Ag1 Cd1 (Pm-3m), constrained to the MgAg lattice by DFT (PBE) => bulk modulus 94 GPa
rock-salt ScSb (Fm-3m) by SevenNet-0 (machine-learned potential) => bulk modulus 53 GPa [experimental value: bulk modulus 58 GPa]
Ga2 La1 O6 Y1 (Fm-3m) by MACE-MPA-0 (machine-learned potential) => bulk modulus 189 GPa
TaSiC2 (P63mc) by PET-OMat-S (machine-learned potential) => bulk modulus 190 GPa
CuPt-ordered GaAlAs2 (R3m) by DFT (PBEsol) => bulk modulus 71 GPa
Co6 Fe1 Mn1 (Fm-3m) by MEAM (force field) => bulk modulus 202 GPa
Fe1 Pt3 (Pm-3m), constrained to the Pt3Sn lattice by DFT (PBE) => bulk modulus 117 GPa
Hg5 S3 Se2 (I-4m2) by DFT (PBEsol) => bulk modulus 57 GPa